DFT results

amorphous HfO2 with 6.7 OH per nm², reaction O-[C6H15Si]* + HfCl4 → O-HfCl3* + [C6H15Si]Cl at a full inhibitor layer of butyl(dimethylamino)dimethylsilane (bound by SiMe2(nBu)(NMe2) + H* → SiC6H15* + C2H7N; 2.5 per nm²), 1.19 nm² cell; rev-vdW-DF2//r2SCAN+rVV10 (remark: not checked against measurements; one patch of a glass that a learned potential made); ΔE_TS (vs. separated reactants) 1.65 eV; activation barrier from the adsorbed state 2.12 eV; final-state energy with products adsorbed, relative to reactants at infinite separation -0.43 eV; reaction energy to the fully separated products, referenced to the separated reactants -0.17 eV
clean (111) facet of Cu, reaction [C6H6N]* + SiH(NMe2)3 → NMe2* + [C6H6N]SiH(NMe2)2 (SiH(NMe2)3 = tris(dimethylamino)silane) at a full inhibitor layer of aniline (bound by aniline → C6H6N* + ½ H2; 5.4 per nm²), less one molecule per cell,, supercell area of 1.48 nm²; optB88-vdW//r2SCAN+rVV10 (remark: not checked against measurements; a lower path may exist; a surface atom is drawn up, over an unknown barrier; an inhibitor lifts off the surface, over an unknown barrier; from a constrained structure, not a true saddle); ΔE_TS (vs. separated reactants) 3.22 eV; activation barrier from the adsorbed state 3.95 eV
bare Ru(0001), reaction Ru(tmm)(CO)3 → Ru(tmm)(CO)2* + CO* (Ru(tmm)(CO)3 = tricarbonyl(trimethylenemethane)ruthenium) at a full inhibitor layer of diethyl disulfide (bound by Et2S2 → 2 C2H5S*; 2.5 per nm²), less one molecule per cell,, 1.57 nm² cell; optB88-vdW//r2SCAN+rVV10 (remark: not checked against measurements; from a constrained structure, not a true saddle; the inhibitors move aside, over an unknown barrier); ΔE_TS (vs. separated reactants) -2.71 eV; transition-state energy difference between the inhibited and uninhibited surfaces (inhibited − uninhibited, each at its best site) 0.44 eV
amorphous SiO2 with 4.1 OH per nm², reaction O-H* + Y(MeCp)3 → O-Y(MeCp)2* + MeCpH (Y(MeCp)3 = tris(methylcyclopentadienyl)yttrium) at a full inhibitor layer of (dimethylamino)trimethylsilane (bound by SiMe3(NMe2) + H* → SiC3H9* + C2H7N; 2.8 per nm²), less one molecule per cell,, 1.45 nm² cell; rev-vdW-DF2//r2SCAN+rVV10 (remark: not checked against measurements; one patch of a glass that a learned potential made; the slab has a lower form); ΔE_TS (vs. separated reactants) 0.12 eV; activation barrier from the adsorbed state 0.98 eV; transition-state energy difference between the inhibited and uninhibited surfaces (inhibited − uninhibited, each at its best site) 0.86 eV; final-state energy with products adsorbed, relative to reactants at infinite separation -0.62 eV; reaction energy to the fully separated products, referenced to the separated reactants -0.52 eV
clean (110) facet of W, reaction Mo(C6H6)2 → Mo(C6H6)* + C6H6* at a full inhibitor layer of butanethiol (bound by BuSH → C4H9S* + ½ H2; 6.1 per nm²), supercell area of 1.48 nm²; optB88-vdW//r2SCAN+rVV10 (remark: not checked against measurements; a structure isn't fully relaxed; from a constrained structure, not a true saddle; the inhibitors move aside, over an unknown barrier); ΔE_TS (vs. separated reactants) 8.72 eV; transition-state energy difference between the inhibited and uninhibited surfaces (inhibited − uninhibited, each at its best site) 11.49 eV
NH2/NH-terminated amorphous Si3N4 (4.3 NH2/nm², 4.3 NH/nm²), reaction [C8H17O3P]H* + HfCl4 → [C8H17O3P]HfCl3* + HCl at a full inhibitor layer of octylphosphonic acid (bound by OctPO3H2 + NH2* → PC8H18O3* + NH3; 4.3 per nm²), less one molecule per cell,, supercell area of 1.16 nm²; r2SCAN+rVV10 (remark: not checked against measurements; from a constrained structure, not a true saddle; its edge-sharing tetrahedra may be unusually reactive; one patch of a glass that a learned potential made; the reference layer relaxed to a lower form; the slab has a lower form; the top may be a constrained point on the way into the layer); ΔE_TS (vs. separated reactants) -0.18 eV
amorphous WO3 with 4.1 OH per nm² (a model of tungsten's native oxide), reaction O-[C6H11]* + MoO2Cl2 → O-MoOCl2(O[C6H11])* at a full inhibitor layer of 3-hexyne (bound by hexyne + H* → C6H11*; 2.7 per nm²), less one molecule per cell,, 1.46 nm² cell; r2SCAN+rVV10 (remark: not checked against measurements; one patch of a glass that a learned potential made); ΔE_TS (vs. separated reactants) 1.21 eV; activation barrier from the adsorbed state 1.86 eV; final-state energy with products adsorbed, relative to reactants at infinite separation -0.39 eV
clean (111) facet of Rh, reaction Ru(EtCp)2 → C14H17Ru* + H* (by C-H scission; Ru(EtCp)2 = bis(ethylcyclopentadienyl)ruthenium) at a full inhibitor layer of (dimethylamino)trimethylsilane (bound by SiMe3(NMe2) → SiC5H14N* + ½ H2; 2.0 per nm²), supercell area of 0.99 nm²; rev-vdW-DF2//r2SCAN+rVV10 (remark: not checked against measurements; its electronic state is in doubt; r2SCAN+rVV10's magnetism here may be an artefact); ΔE_TS (vs. separated reactants) 0.10 eV; transition-state energy difference between the inhibited and uninhibited surfaces (inhibited − uninhibited, each at its best site) 1.53 eV; final-state energy with products adsorbed, relative to reactants at infinite separation -0.56 eV
bare TiN(100) slab, reaction Ru(EtCp)(NC4H4) → Ru(EtCp)* + NC4H4* (Ru(EtCp)(NC4H4) = (ethylcyclopentadienyl)(pyrrolyl)ruthenium) at a full inhibitor layer of acetic acid (bound by AcOH → C2H3O2* + ½ H2; 5.6 per nm²), supercell area of 1.78 nm²; optB88-vdW//r2SCAN+rVV10 (remark: not checked against measurements; a surface atom is drawn up, over an unknown barrier; from a constrained structure, not a true saddle; its electronic state is in doubt; the inhibitors move aside, over an unknown barrier); ΔE_TS (vs. separated reactants) 5.11 eV; activation barrier from the adsorbed state 5.84 eV; transition-state energy difference between the inhibited and uninhibited surfaces (inhibited − uninhibited, each at its best site) 5.70 eV
bare Pt(111), reaction Hf(NMe2)4 → C8H23HfN4* + H* (by C-H scission; Hf(NMe2)4 = tetrakis(dimethylamido)hafnium) at a full inhibitor layer of pyridine (bound by pyridine → C5H4N* + ½ H2; 4.2 per nm²), less one molecule per cell,, 1.67 nm² cell; rev-vdW-DF2//r2SCAN+rVV10 (remark: not checked against measurements); ΔE_TS (vs. separated reactants) 0.31 eV; activation barrier from the adsorbed state 0.98 eV; transition-state energy difference between the inhibited and uninhibited surfaces (inhibited − uninhibited, each at its best site) 3.08 eV; final-state energy with products adsorbed, relative to reactants at infinite separation -0.37 eV
amorphous Al2O3 with 7.2 OH per 100 Å² of surface, reaction O-[C5H10F3Si]* + MoCl5 → O-MoCl4* + [C5H10F3Si]Cl at a full inhibitor layer of (dimethylamino)dimethyl(3,3,3-trifluoropropyl)silane (bound by SiMe2(C2H4CF3)(NMe2) + H* → SiC5H10F3* + C2H7N; 1.8 per nm²), supercell area of 1.11 nm²; HSE06-D3(BJ)//r2SCAN+rVV10 (remark: not checked against measurements; a higher saddle may lie on the way; an unconfirmed saddle; one patch of a glass that a learned potential made; other bonds change too; the slab has a lower form); ΔE_TS (vs. separated reactants) 0.34 eV; activation barrier from the adsorbed state 1.23 eV
disordered RuO2 layer on Ru(0001), with 3.8 OH per nm² (a model of ruthenium's native oxide), reaction O-H* + CoCp2 → O-Co(C5H5)* + CpH (CoCp2 = bis(cyclopentadienyl)cobalt), 1.57 nm² cell; RPBE//r2SCAN+rVV10 (remark: r2SCAN+rVV10 missed its lab check on barriers; its electronic state is in doubt; one patch of a glass that a learned potential made); ΔE_TS (vs. separated reactants) 1.60 eV